According to DFT-HSE06, the Ga-for-In substitution with H introduced near the bixbyite In₂O₃(001)/amorphous Al₂O₃ heterointerface (at a depth of 3.7 Å from interface 1 in bixbyite In₂O₃) (remark: one site in one model; shallow levels aren't counted) has an energetically favoured charge state throughout the energy gap of In₂O₃ in the bixbyite structure of 1 e.
At the ωB97M-V//PBE0-D3(BJ) level, the gas-phase reaction Sn(tBu)(NMe2)3 + NH3 → Sn(tBu)(NH2)(NMe2)2 + HNMe2 (remark: not checked against measurements; the barrier from the reactants' complex may be much higher) shows a ΔH‡ (298 K), one step, relative to separated reactants of 43.1 kJ/mol, a one-step Gibbs activation energy at 298 K and 1 bar with respect to the free reactants of 93 kJ/mol, a one-step Gibbs activation energy at 500 K and 1 bar with respect to the free reactants of 126 kJ/mol and a one-step Gibbs activation energy at 700 K and 1 bar with respect to the free reactants of 157 kJ/mol.